The reaction Hf(NMe2)4 → Hf(NMe2)3* + NMe2* (Hf(NMe2)4 = tetrakis(dimethylamido)hafnium) at a full inhibitor layer of butanal (bound by butanal → C4H7O* + H*; 3.8 per nm²), less one molecule per cell, on clean TiSi2(001) with the C54 structure (surface cell area 1.57 nm²) was studied in optB88-vdW//r²SCAN+rVV10 (remark: not checked against measurements; the inhibitors move aside, over an unknown barrier; the slab has a lower form), where its reaction energy (from the separated reactants to the adsorbed products) equals 0.28 eV.
The reaction HfCpCl3 → C5H4Cl3Hf* + H* (by C-H scission; HfCpCl3 = trichloro(cyclopentadienyl)hafnium) at a full inhibitor layer of butanethiol (bound by BuSH → C4H9S* + ½ H2; 5.7 per nm²), less one molecule per cell, on bare (0001) face of ruthenium (surface cell area 1.57 nm²) was studied in rev-vdW-DF2//r²SCAN+rVV10 (remark: not checked against measurements), where its reaction energy (from the separated reactants to the adsorbed products) equals 0.62 eV.
The reaction Cl* + H* → HCl(g) (recombinative desorption) at two neighbouring atoms of a step's edge (Ge-Cl and Ge-H) on 2×1-reconstructed Si(001) with unrebonded SB steps, otherwise H-terminated (4.73 nm² supercell) was studied in HSE06-D3(BJ)//r²SCAN+rVV10 (remark: not checked against measurements; a state with two lone dangling bonds may have a lower, spin-polarized form), where its reaction energy (to the adsorbed products, before desorption) equals 2.14 eV.
Within rev-vdW-DF2//r²SCAN+rVV10, the etch step *WO + *F → WOF(g) (the W is an adatom, and takes F from the terrace) on W(110) with a terrace F coverage of 0.9 nm⁻² (1.13 nm² supercell) (remark: not checked against measurements; the open-shell product is less sure) is found to have a reaction energy (to the separated products) of 5.33 eV and a desorption energy of the gaseous product of 6.35 eV.